Q: What does HISS give for F on O's site in amorphous InGaZnO4 of low density (4.75 g/cm³) (at an O site originally bonded to Zn at 2.06 Å, In at 2.07 Å, In at 2.09 Å) (remark: a learned potential made the glass; not checked against measurements; one site in one model)?
A: The incorporation energy of ½F2 into the O vacancy (initial charge 0, final charge +1, Fermi energy at the CBM, negative if exothermic) is -3.28 eV and the incorporation energy of ½F2 into the O vacancy (initial charge +2, final charge +1, Fermi energy at the CBM, negative if exothermic) is -5.02 eV.